Computed values

the gas-phase oxidative addition RhCl(CO)2 + H2S → RhH(SH)Cl(CO)2
functional: transition-state theory with Eckart tunneling on PBE0-D3(BJ)//ωB97X-D3(BJ)
remark: the same calculation in ωB97M-V missed its lab check on rates; overstated, as the saddle lies below the reactants; may be far slower at low pressure
log₁₀ of the rate coefficient in cm³ molecule⁻¹ s⁻¹ at 100 °C in the high-pressure limit: -9.7
log₁₀ of the rate coefficient in cm³ molecule⁻¹ s⁻¹ at 200 °C in the high-pressure limit: -10.5
log₁₀ of the rate coefficient in cm³ molecule⁻¹ s⁻¹ at 300 °C in the high-pressure limit: -11.0
log₁₀ of the rate coefficient in cm³ molecule⁻¹ s⁻¹ at 400 °C in the high-pressure limit: -11.3

adsorbed CH3CH2CHCH2 on Ir(100)
functional: detailed balance with unit sticking on rev-vdW-DF2
remark: this method missed its lab check on binding energies
log10 of the rate constant for desorption in s⁻¹ at 200 °C: -0.9
log10 of the rate constant for desorption in s⁻¹ at 300 °C: 2.3
log10 of the rate constant for desorption in s⁻¹ at 400 °C: 4.5